Computed values

Within r2SCAN+rVV10, a neutral Sb atom on Si's site in clean Si(001)-2×1 (2.36 nm² cell) is found to have a mean Sb-host bond distance (Sb in the 6th atomic layer) of 2.56 angstrom and a mean length of the Sb atom's bonds to the host (in the ninth atomic layer) of 2.55 Å.
Within r2SCAN+rVV10, a neutral Sb atom on As's site in clean GaAs(001)-β2(2×4) (2.55 nm² cell) is found to have a mean bond distance from Sb in the top atomic layer to neighbouring host atoms of 2.66 angstrom, a mean length of the Sb atom's bonds to the host (in the third atomic layer (a fourfold site)) of 2.65 Å, a mean length of the Sb atom's bonds to the host (in the third atomic layer (a threefold site next to one anion)) of 2.67 Å, a mean length of the Sb atom's bonds to the host (in the fifth atomic layer) of 2.61 Å and a mean length of the Sb atom's bonds to the host (in the seventh atomic layer) of 2.59 Å.